Formula	Symmetry	System	Functional	Remark	Result
Al4GaInP2Sb4	Cm	-	r2SCAN	-	computed band gap Eg 1.01 eV
Sc2CdSi2	P4/mbm	-	SCAN	-	V/N 18.4 Å³/atom
intermetallic V2Co	I4/mcm	fixed Ta2Co cell	r2SCAN	without LO-TO splitting	ω_max(Γ) 263 cm⁻¹
NbFePbSrO6	F-43m	-	HSE06	not the ground state; doubtful: two programs disagree under PBEsol	V/N 12.6 Å³/atom
PbGe2Si2	R3m	-	vdW-DF3-opt1	-	average DOS within approximately ±0.2 eV of the Fermi level 0.086 states/eV per atom
Nb2W2CN	P3m1	-	r2SCAN	-	formation energy from the elements -0.36 eV/atom
intermetallic Co9NiIr2	P-62m	-	PBEsol+DMFT	-	maximum PM-phase persistent d-shell moment 0.860 μB; instantaneous d-shell moment (maximum over sites) 1.658 μB; quasiparticle mass enhancement factor m*/mb 2.151
CuGeAsTe	R3m	-	HSE12+SOC	-	average DOS within approximately ±0.2 eV of the Fermi level 0.129 states/eV per atom